Simulation summary

Compound & Symmetry & Case & Theory & Remark & Result \\
\hline
(100) facet of HfF$_{4}$ & - & reaction HfH3* + F* + H2(g) → HfH4* + HF(g) at a top Hf atom (originally bonded to 6 F), 1.52 nm² cell & ωB97M-V//r2SCAN+rVV10 & not checked against measurements & ligand uptake energy (negative = exothermic) 2.09 eV \\
monoclinic ZrO$_{2}$ & - & H–H complex (H$_\text{i}$–H$_\text{i}$), charge -1, spin 1/2, about C1 symmetry, nucleus: Zr with 7 O at 2.05 to 2.28 Å, 5.72 Å from the atom with the most spin & DD-PBE0 on HSE06 geometries & hardly checked against measurements for such a metal; this charge is never the stable one; the orbital term is left out, and may be large; the isotropic part lacks core polarization & b(⁹¹Zr) (axial hf coupling, A∥ = a + 2b) 0.33 MHz \\
(0001)-oriented AlN (uppermost Al sites ¾ NH$_{2}$, ¼ NH$_{3}$) with N-bound MoO$_{2}$Cl left by HCl elimination between MoO$_{2}$Cl$_{2}$ and a surface N-H group & - & reaction MoO2Cl* + H2 → MoHO2* + HCl, 1.00 nm² cell, gas at 10 Pa & transition-state theory on optB88-vdW//r2SCAN+rVV10 & not checked against measurements; the adsorbed by-product has given its proton to another atom; the polar slab has an unscreened field; the precursor's own reaction is doubtful; the reference surface relaxed to a lower form & lg(r$_{net}$ / s⁻¹) per site, competing pathways excluded, T = 150 °C -16.9; lg(r$_{net}$ / s⁻¹) per site, competing pathways excluded, T = 250 °C -13.3; lg(r$_{net}$ / s⁻¹) per site, competing pathways excluded, T = 350 °C -10.9; lg(r$_{net}$ / s⁻¹) per site, competing pathways excluded, T = 450 °C -9.1 \\
cleavage of the MgH–Cl bond in gas-phase MgHCl & - & - & PBE0-D3(BJ)//ωB97X-D3(BJ) & not checked against measurements & 0 K bond dissociation energy 4.74 eV \\
interstitial H atom near the interface of a Si$_{4}$O$_{5}$N$_{2}$ layer on Si(001) & - & 0.9 Å into the Si from interface 2, bonded to 1 N at charge +1, bonded to 1 Si at charge -1 & HSE06 & one site in one model; one charge is only metastable; this method missed its lab check; includes rebonding & unrelaxed charge transition level (0 → +1, initial-state geometry) with respect to the valence band top of Si 0.72 eV; E$_{rel}$ (q: 0 → +1, after the vertical transition) 0.62 eV; ΔQ between the relaxed geometries of charge states +1 and 0 5.8 amu^½ Å \\
TiO$_{2}$:Zr (rutile, 1 Zr_Ti in 8 f.u.) & - & (001) film at -2% biaxial strain, space group C2, the ideal rutile cell's axes a ≤ b & LDA & not checked against measurements; functionals disagree on whether it's polar; undoped rutile TiO2 comes out much too soft; includes local shifts around the defects & avg. Ti polar shift ∥ a 0.005 Å; average Ti polar off-centering along b 0.005 Å; average c-axis polar displacement of titanium atoms 0.000 Å \\
gas-phase dissociative electron attachment e⁻ + BCl2(NEtMe) → BCl2⁻ + NEtMe & - & - & CCSD(T)//ωB97X-D3(BJ) & not checked against measurements & 0 K thermochemical threshold energy 3.96 eV \\
clean W(110) & - & inhibitor layer of imidazole (bound by imidazole → C3H3N2* + ½ H2), 1.48 nm² cell & RPBE//r2SCAN+rVV10 & r2SCAN+rVV10 missed its lab check on layers' densities and losses & incremental reaction energy per molecule from 0 to 0.7 molecules per nm² -1.07 eV; incremental reaction energy per molecule from 0.7 to 1.3 molecules per nm² -0.98 eV; incremental reaction energy per molecule from 1.3 to 2 molecules per nm² -0.92 eV; incremental reaction energy per molecule from 2 to 2.7 molecules per nm² -0.89 eV; incremental reaction energy per molecule from 2.7 to 3.4 molecules per nm² -0.43 eV; incremental reaction energy per molecule from 3.4 to 4 molecules per nm² -0.37 eV \\
SiHI$_{2}$ adspecies on the Si termination of TaSi$_{2}$(10$\bar{1}$2) & - & - & rev-vdW-DF2 & this method missed its lab check; some starts fell apart, so it may be short-lived & ΔE$_{f}$ (vs. HI(g), SiH$_{4}$(g), H$_{2}$(g)) -2.60 eV \\
the gas-phase ion-pair formation e⁻ + HfCp → Hf⁺ + Cp⁻ + e⁻ & - & - & ωB97M-V//ωB97X-D3(BJ) & not checked against measurements; spin-contaminated; an atom's spin-orbit lowering may be too small & 0 K thermochemical threshold energy 8.87 eV \\
InGaZnO$_{4}$ & P2/m & interstitial F atom (F$_\text{i}$), with its cations ordered, net spin 3 μB at charge +2 and 2 μB at charge +1, in a metastable form at charge +1 & DD-r2SCAN & the same atoms are lower as another defect; such values missed their lab check & vertical transition energy for radiative electron capture, initial charge state +2 1.91 eV; vertical photoionization energy for hole emission from charge state +2 2.17 eV \\
gas-phase reaction W(CO)5(NMe3) → W(CO)5 + NMe3 & - & - & r2SCAN-D4//PBE0-D3(BJ) & this method missed its lab check & bond dissociation enthalpy (BDE) at 298 K 145.5 kJ/mol \\